DFT results

Calculations on a single Cu adatom at an Sb-substituted A-type step of Cu(111), with every second edge atom replaced by Sb with r²SCAN+rVV10 (remark: the adatom is metastable, as it's lower once it enters or rearranges the surface; the added element's arrangement is assumed) yield a distance to the nearest Cu atom (at the step's foot) of 2.38 Å, a Bader charge (at the step's foot) of 0.05 e and a magnitude of its Hirshfeld spin moment (at the step's foot) of 0.00 μB.